First-principles data

With r2SCAN molecular dynamics, we obtain for one impact of a neutral 25 eV Ne atom on bare (110) face of W (incidence along the surface normal, impact parameter 0.87 Å with respect to first-layer W and 0.84 Å with respect to W at 2.1 Å depth, surface temperature 0 K, depth counted downward from the top host atom) (remark: one trajectory, not a mean) a projectile depth at 0.8 fs of -3.72 Å, a projectile depth at 5 fs of -3.07 Å, a projectile depth at 9.3 fs of -2.42 Å, a projectile depth at 13.5 fs of -1.77 Å, a projectile depth at 18.3 fs of -1.14 Å and a projectile depth at 20.5 fs of -0.98 Å.
With r2SCAN molecular dynamics, we obtain for one impact of a neutral 50 eV Ar atom on F/Si(100) at a coverage of 13.5 atoms/nm² (starting from the clean p(2×2) buckled-dimer surface) (normal incidence (θ = 0°), target point 0.1 Å from the highest Si atom, passing 1.30 Å from F 0.8 Å above the top and 1.50 Å from F 0.6 Å above the top, slab held at 0 K, at F<sub>max</sub> on the projectile) (remark: the slab is thin for this impact; one trajectory, not a mean) a projectile position along the inward surface normal, with the highest host atom as zero of -1.21 Å.